Calculated properties

InAlAsBi (Pmm2), -1% biaxial strain in the (100) plane by r²SCAN0 (remark: doubtful: the step to a band edge, which was taken from another method's bands, may not hold here) => calculated electronic band gap 0.0 eV
Ga4AlAs2Sb3 (R3m) by PET-OMat-S (machine-learned potential) => mean atomic volume 28 A^3/atom